monoclinic HfO2, nearest-neighbor Ta_Hf–Y_Hf pair, in its lowest form at each charge
functional: DD-r2SCAN
remark: the supercell may bias an open shell's anisotropy; not checked against measurements
slope of the formation energy with tensile biaxial strain in the (001) plane (charge +1, Fermi level at the valence band top): -68 meV/%
slope of the formation energy with tensile strain under uniaxial stress along [100] (charge +1, Fermi level at the valence band top): -6 meV/%

low quartz (SiO2), nearest-neighbor Al_Si–S_O pair, in its lowest form at each charge
functional: DFT-r2SCAN
remark: the supercell may bias an open shell's anisotropy; not checked against measurements
slope of the formation energy with tensile biaxial strain in the (001) plane (charge 0): -99 meV/%
slope of the formation energy with tensile strain under uniaxial stress along [100] (charge 0, minimum over orientations): -77 meV/%
slope of the formation energy with tensile strain under uniaxial stress along [100] (charge 0, maximum over orientations): -5 meV/%